{"formula": "monoclinic hafnium dioxide", "case": "F_O–Nb_Hf, charge +1, spin 1/2, on the O site with 3 Hf at a mean 2.08 Å, about C1 symmetry, nucleus: Hf with 7 O at 2.04 to 2.25 Å, 3.37 Å from the atom with the most spin", "xc": "HSE", "integrated spin magnetization in the atom's Voronoi volume [electrons]": 0.002, "d-projected spin magnetization within the atom's PAW sphere [electrons]": 0.001}
{"formula": "Al2SbAs", "sg": "#115", "case": "Au_i defect, alloy with ordered site occupancies", "xc": "G0W0@r2SCAN + r2SCAN+rVV10 relaxation energies", "remark": "a lower state may be missing; spin-orbit coupling matters here, and is left out; less sure for a partly filled d or f shell; not converged with the cell's size; not checked against measurements", "charge-state transition level (−/+) referenced to the VBM [eV]": 1.16}
{"formula": "single Nb atom adsorbed at the B step edge (triangular microfacet) of Rh(111)", "xc": "transition-state theory on r2SCAN+rVV10 with PBEsol's prefactor", "remark": "this method missed its lab check on barriers; the adatom is metastable, as it's lower once it enters or rearranges the surface; the slab's magnetism may be an artefact", "step-down hop rate per path at 25 °C [s⁻¹]": 24, "step-down hop rate per path at 100 °C [s⁻¹]": 3700, "step-down hop rate per path at 250 °C [s⁻¹]": 1.2e+06, "step-down hop rate per path at 400 °C [s⁻¹]": 2.8e+07}
{"formula": "the gas-phase protolysis SiH2I2 + CH3C(O)OH → SiHI2OC(CH3)(O) + H2", "xc": "ωB97X-D3(BJ)", "r_Si–O (new bond in product 1) [Å]": 1.67, "Mayer bond order (MBO) of the newly formed Si–O bond in the first product": 1.16, "q_Si (Hirshfeld, product 1) [e]": 0.32, "length of the hydrogen–hydrogen bond formed in the second reaction product [Å]": 0.76, "Mayer bond order of the new H-H bond in the second product": 1.00}